Sr3Mg2Cu2P4 in P-3m1, #164
functional: r²SCAN
Sr-projected ⟨ωph⟩: 119 1/cm
Mg-projected ⟨ωph⟩: 262 1/cm
Cu-projected ⟨ωph⟩: 128 1/cm
P-projected ⟨ωph⟩: 241 1/cm

SrYAuTe3 in P21/m, #11
functional: r2SCAN+rVV10
remark: without LO-TO splitting
top zone-centre optical mode: 184 1/cm

BaZnSi3O8 in P-1, #2, electron transport
functional: HSE06 with spin–orbit coupling
thermopower S with 1e+18 carriers/cm³ at 300 K: -397 uV/K
thermopower S with 1e+19 carriers/cm³ at 300 K: -207 uV/K
thermopower S with 1e+20 carriers/cm³ at 300 K: -65 uV/K

luzonite Cu3AsS4
functional: r²SCAN
per-axis rms displacement of Cu atoms from equilibrium at 0 K: 0.052 angstrom
per-axis rms displacement of As atoms from equilibrium at 0 K: 0.040 angstrom
per-axis rms displacement of S atoms from equilibrium at 0 K: 0.051 angstrom